First-principles data

ZrRuI6 (P31m), Sc substituting for Zr, 1 in 6; DD-r2SCANH; calculated energy separation between the highest filled and lowest empty states 1.376 eV; total spin moment per cell 1 Bohr magnetons; maximum atom-resolved spin moment 0.930 Bohr magnetons
V3Cr5 (P4/mmm), (110) surface, 10.1 Å film; PET-OMat-S (machine-learned potential); surface energy 3.00 J/m^2
V$_{4}$AuSiC$_{2}$ (P$\bar{6}$m2, No. 187); GGA-PBEsol; volume per atom 11.6 Å³/atom
Ca$_{2}$LaIr (010) (Pnma, No. 62), film thickness 14.4 Å; mBEEF; DOS within ~0.2 eV of E$_{F}$ 0.775 states/eV per atom
Sc3Zn2Ga (P4/mmm), (110) surface, 9.3 Å film; HSEsol; DOS within ~0.2 eV of E$_{F}$ 0.802 states/eV per atom
Rb$_{2}$YScS$_{4}$ (11$\bar{2}$0) (P$\bar{3}$m1, No. 164), film thickness 9.8 Å; r²SCAN; ionization energy 4.38 eV
YZnFeO$_{6}$ (P312, No. 149); SevenNet-l3i5 (machine-learned potential); G$_{VRH}$ 35.70 GPa; E$_{Hill}$ 96.58 GPa; frequency of the highest optical mode at Γ in the computed cell 564.6 cm⁻¹; mixing enthalpy with respect to P$\bar{3}$1m YZn$_{2}$O$_{6}$ and P$\bar{3}$1m YFe$_{2}$O$_{6}$ -30.85 meV per atom; ν$_{H}$ 0.353; v$_{L}$ (polycrystal) 5.744 km s⁻¹
Mo$_{3}$Co$_{2}$PtAl$_{2}$ (Pm, No. 6), neutral Al-site vacancy (12-fold site), 32-atom host supercell, chemical potentials taken from the elemental phases; HSE (remark: doubtful: it includes the strain energy of another functional's geometry); E$_{f}$ -3.14 eV
SnAsTe$_{3}$ (R3m, No. 160), 2D slab, 1-layer; HSE; calculated band gap E$_{g}$ 0.00 eV
Yb$_{2}$SnGe$_{2}$ (P4/mbm, No. 127); r²SCAN (remark: doubtful: two programs disagree under PBEsol); DOS within ~0.4 eV of E$_{F}$ 4.254 states/eV per atom
Ni$_{2}$As (Fm$\bar{3}$m, No. 225); GGA-PBEsol; volume per atom 13.1 Å³/atom
Rb$_{2}$PdF$_{2}$Cl$_{2}$ (Pmm2, No. 25), neutral F-site vacancy, cell size N$_{atoms}$ = 28; optPBE-vdW; calculated maximum gap around the Fermi energy 1.225 eV; calculated energy separation between the highest filled and lowest empty states 0.570 eV